* α-cristobalite SiO2(101) with 4.9 single silanols per nm², recoil ejection of OH from the surface, outward momentum normal to the surface imparted to the entire OH moiety, attached via 1 O–Si bond with its O lying 0.18 Å beneath the topmost atom, 1.63 nm² simulation cell, 0 K: r2SCAN molecular dynamics (remark: not checked against measurements; the threshold for a recoil of one of its atoms alone could be quite different) minimum recoil energy for ejection 7.14 eV, ratio of threshold recoil energy to frozen-atom removal energy 1.16
* bare Si0.5Ge0.5(100), with buckled dimers (p(2×2)), recoil ejection of Ge from the surface, kick 25° from the outward normal at a random open azimuth to the Ge atom, which has 2 Ge-Ge and 1 Ge-Si bonds to the surface and is outermost, 1.22 nm² cell at 0 K: r2SCAN molecular dynamics (remark: not checked against measurements) minimum recoil energy for ejection 6.53 eV, ratio of threshold recoil energy to frozen-atom removal energy 1.19
* pristine TiN(100) after an uptake of 22.4 F atoms nm⁻², recoil ejection of F from the surface, fluorine at the very top of the slab, attached through 1 F–Ti bond, recoiling perpendicularly outward, 0 K, 0.71 nm² cell: r2SCAN molecular dynamics (remark: not checked against measurements) minimum recoil energy for ejection 5.77 eV, ratio of threshold recoil energy to frozen-atom removal energy 1.09
* initially bare monoclinic HfO2(-111), then modified (added HCl: 3.1 per nm²), recoil ejection of Cl from the surface, chlorine at the very top of the slab, attached through 1 Cl–Hf bond, recoiling perpendicularly outward, 0 K, 1.31 nm² cell: r2SCAN molecular dynamics (remark: not checked against measurements; the fragment may still share charge with the slab where its flight was stopped) minimum recoil energy for ejection 5.95 eV, ratio of threshold recoil energy to frozen-atom removal energy 1.06
* Si(110), with one H on each top Si atom, recoil ejection of SiH from the surface, kick 50° from the outward normal at a random open azimuth to the group SiH as a whole, which has 3 Si-Si bonds to the surface and whose Si lies 1.22 Å below the highest atom, 1.25 nm² cell at 0 K: r2SCAN molecular dynamics (remark: this method missed its lab check on differences between elements' cohesive energies; it probably has to squeeze past another atom) minimum recoil energy for ejection 12.1 eV, ratio of threshold recoil energy to frozen-atom removal energy 1.66
* fluorinated monoclinic ZrO2(001), with 7.5 bridging F per nm², recoil ejection of O from the surface, O atom 0.22 Å below the topmost atom, with 2 O-Zr bonds to the surface, recoil along the outward surface normal, 1.07 nm² cell, 0 K: r2SCAN molecular dynamics (remark: not checked against measurements) minimum recoil energy for ejection 10.1 eV, ratio of threshold recoil energy to frozen-atom removal energy 1.08
* β-Si3N4(0001) with 6.0 Cl and 6.0 NH per nm², recoil ejection of NH from the surface, NH with 2 N-Si bonds to the surface given a translational kick straight out along the normal, its N starting 1.88 Å under the highest atom, in a 1.50 nm² cell at 0 K: r2SCAN molecular dynamics (remark: not checked against measurements; the threshold for a recoil of one of its atoms alone could be quite different) minimum recoil energy for ejection 11.6 eV, ratio of threshold recoil energy to frozen-atom removal energy 1.56
* (111) surface of copper, initially bare, with 4.6 fluorine atoms added per square nanometer, recoil ejection of CuF from the surface, kick along the outward normal to the group CuF as a whole with ligands that it shared with its neighbours, which has 9 Cu-Cu and 2 F-Cu bonds to the surface and whose Cu lies 1.45 Å below the highest atom, 0.66 nm² cell at 0 K: r2SCAN molecular dynamics (remark: this method missed its lab check on differences between elements' cohesive energies; may be off, as the trajectory didn't conserve energy well; the threshold for a recoil of one of its atoms alone could be quite different) minimum recoil energy for ejection 5.11 eV, ratio of threshold recoil energy to frozen-atom removal energy 0.98
* rearranged form of amorphous InGaZnO4 with OH, recoil ejection of OH from the surface, kick along the outward normal to the group OH as a whole, which has 1 O-Ga bond to the surface and whose O lies 1.33 Å below the highest atom, 1.16 nm² cell at 0 K: r2SCAN molecular dynamics (remark: not checked against measurements; a learned potential made the glass; the threshold for a recoil of one of its atoms alone could be quite different) minimum recoil energy for ejection 5.27 eV, ratio of threshold recoil energy to frozen-atom removal energy 1.15
* rearranged form of fluorinated β-Ga2O3(010), with terminal F and bridging F, recoil ejection of F from the surface, kick along the outward normal to the F atom, which has 1 F-Ga bond to the surface and is outermost, 1.37 nm² cell at 0 K: r2SCAN molecular dynamics (remark: not checked against measurements) minimum recoil energy for ejection 5.59 eV, ratio of threshold recoil energy to frozen-atom removal energy 1.08
* (110) surface of tungsten, initially bare, with 4.7 fluorine atoms added per square nanometer, recoil ejection of F from the surface, PKA: outermost F with 2 F–W bonds to the surface, direction: outward normal, cell: 0.85 nm², temperature: 0 K: r2SCAN molecular dynamics (remark: this method missed its lab check on differences between elements' cohesive energies; the fragment may still share charge with the slab where its flight was stopped; may be off, as the trajectory didn't conserve energy well) minimum recoil energy for ejection 5.53 eV, ratio of threshold recoil energy to frozen-atom removal energy 1.02
* Ge(110), with one H on each top Ge atom, recoil ejection of GeH from the surface, kick along the outward normal to the group GeH as a whole, which has 3 Ge-Ge bonds to the surface and whose Ge lies 1.26 Å below the highest atom, 1.36 nm² cell at 0 K: r2SCAN molecular dynamics (remark: this method missed its lab check on differences between elements' cohesive energies) minimum recoil energy for ejection 8.60 eV, ratio of threshold recoil energy to frozen-atom removal energy 1.41
* single-layer MoSe₂, recoil ejection of Se from the surface, PKA: outermost Se with 3 Se–Mo bonds to the surface, direction: outward normal, cell: 1.51 nm², temperature: 0 K: r2SCAN molecular dynamics (remark: not checked against measurements) minimum recoil energy for ejection 6.06 eV, ratio of threshold recoil energy to frozen-atom removal energy 1.07
* uncovered Re(0001) substrate, recoil ejection of Re from the surface, kick along the outward normal to the Re atom, which has 9 Re-Re bonds to the surface and is outermost, 0.79 nm² cell at 0 K: r2SCAN molecular dynamics (remark: this method missed its lab check on differences between elements' cohesive energies) minimum recoil energy for ejection 11.0 eV, ratio of threshold recoil energy to frozen-atom removal energy 1.06
* initially bare Al(111), then modified (added Cl: 4.8 per nm²), recoil ejection of Cl from the surface, kick along the outward normal to the Cl atom, which has 1 Cl-Al bond to the surface and is outermost, 0.83 nm² cell at 0 K: r2SCAN molecular dynamics (remark: this method missed its lab check on differences between elements' cohesive energies) minimum recoil energy for ejection 6.35 eV, ratio of threshold recoil energy to frozen-atom removal energy 1.25
* (110) surface of molybdenum, initially bare, with 3.6 hydrogen atoms added per square nanometer, recoil ejection of Mo from the surface, kick along the outward normal to the Mo atom, which has 10 Mo-Mo and 1 Mo-H bonds to the surface and lies 1.07 Å below the highest atom, 0.84 nm² cell at 0 K: r2SCAN molecular dynamics (remark: this method missed its lab check on differences between elements' cohesive energies; it passes close to another atom) minimum recoil energy for ejection 7.86 eV, ratio of threshold recoil energy to frozen-atom removal energy 1.05
* fluorinated α-Al2O3(0001), with 15.3 bridging F per nm², recoil ejection of F from the surface, PKA: outermost F with 2 F–Al bonds to the surface, direction: outward normal, cell: 1.37 nm², temperature: 0 K: r2SCAN molecular dynamics (remark: not checked against measurements) minimum recoil energy for ejection 9.23 eV, ratio of threshold recoil energy to frozen-atom removal energy 1.18